DFT results

compound & space group & method & remark & result \\
\hline
intermetallic MnFe$_3$ & P4/mmm & GGA-PBEsol & without LO-TO splitting & highest zone-center phonon frequency 295 cm⁻¹ \\
NaLaTi$_2$O$_6$ (sodium lanthanum titanate) & P4/mmm & DFT-LDA & doubtful: it includes the strain energy of another functional's geometry & formation energy -3.38 eV per atom \\